Simulation summary

Task: estimate the r²SCAN result for As2 Ba1 Ni1 Rh1 [I-4m2, tetragonal].
Answer: imaginary part of the interband dielectric function at 3 eV 8.1 and imaginary part of the interband dielectric function at 5 eV 6.7

Q: What does r²SCAN give for Ni2 Y3 Zn4 [C2/m, monoclinic]?
A: The imaginary part of the interband dielectric function at 0.5 eV is 82, the imaginary part of the interband dielectric function at 0.75 eV is 57, the imaginary part of the interband dielectric function at 1 eV is 35, the imaginary part of the interband dielectric function at 1.25 eV is 22, the imaginary part of the interband dielectric function at 1.5 eV is 18 and the imaginary part of the interband dielectric function at 2 eV is 13.

Q: What does r²SCAN give for In5 Ru2 Y4 [P2/m, monoclinic]?
A: The imaginary part of the interband dielectric function at 3 eV is 11 and the imaginary part of the interband dielectric function at 5 eV is 6.8.

Q: What does r²SCAN give for Ga8 In1 Ru3 Y3 [Pm-3m, cubic]?
A: The imaginary part of the interband dielectric function at 0.5 eV is 43, the imaginary part of the interband dielectric function at 0.75 eV is 25, the imaginary part of the interband dielectric function at 1 eV is 16, the imaginary part of the interband dielectric function at 1.25 eV is 19, the imaginary part of the interband dielectric function at 1.5 eV is 24 and the imaginary part of the interband dielectric function at 2 eV is 22.

Q: What does r²SCAN give for As4 Ni5 [C2/m, monoclinic]?
A: The imaginary part of the interband dielectric function at 0.5 eV is 93, the imaginary part of the interband dielectric function at 0.75 eV is 57, the imaginary part of the interband dielectric function at 1 eV is 42, the imaginary part of the interband dielectric function at 1.25 eV is 30, the imaginary part of the interband dielectric function at 1.5 eV is 25 and the imaginary part of the interband dielectric function at 2 eV is 17.

Q: What does r²SCAN give for Au6 Ca1 Sn2 [P4/mmm, tetragonal]?
A: The imaginary part of the interband dielectric function at 0.5 eV is 37, the imaginary part of the interband dielectric function at 0.75 eV is 46, the imaginary part of the interband dielectric function at 1 eV is 47, the imaginary part of the interband dielectric function at 1.25 eV is 31, the imaginary part of the interband dielectric function at 1.5 eV is 21 and the imaginary part of the interband dielectric function at 2 eV is 25.

Q: What does r²SCAN give for Al1 Au2 Cu2 Mg1 Sc2 [P-4m2, tetragonal]?
A: The imaginary part of the interband dielectric function at 3 eV is 9.0 and the imaginary part of the interband dielectric function at 5 eV is 8.8.

Task: estimate the r²SCAN result for Ag5 Au2 Cu1 [Pbam, orthorhombic].
Answer: imaginary part of the interband dielectric function at 3 eV 3.9 and imaginary part of the interband dielectric function at 5 eV 4.3